First-principles data

* low-density amorphous InGaZnO4 (4.75 g/cm³), O atom (neighbours Ga at 1.84 Å (which has 4 O), In at 2.10 Å (4 O), In at 2.15 Å (6 O); 2.65 Å from the defect) at an O vacancy (charge 0; the missing O was bonded to 1 In, 1 Ga and 2 Zn; nearest metals Zn at 2.1 Å, Ga at 2.2 Å, In at 2.3 Å, Zn at 2.4 Å and Zn at 3.0 Å), broadened by 1 eV, energy scale aligned to the experimental peak of ZnO: r2SCAN with a full core hole (remark: such values missed their lab check; a learned potential made the glass) O K-edge onset energy (σ = 0.25 Mb) 531.98 eV, spectral centroid Ec of the oxygen K-edge absorption in the range 528 to 548 eV 538.48 eV, energy of the 1st of 3 peaks in the oxygen K-edge X-ray absorption spectrum 533.1 eV, O K-edge NEXAFS peak energy (2nd peak out of 3) 536.4 eV, E_peak (O K-edge absorption, peak 3 of 3) 541.0 eV